DFT results

monoclinic Nb₃TaP₄ (#6), uniaxial strain ∥ [001]: -0.5% by PBE => a-axis length 6.390 angstrom, lattice parameter b 3.346 angstrom, cell length c 6.556 angstrom, mass density 7.041 g/cc, mean nearest-neighbor separation 2.451 angstrom, distance from tantalum to the closest atom in its first coordination shell 2.395 angstrom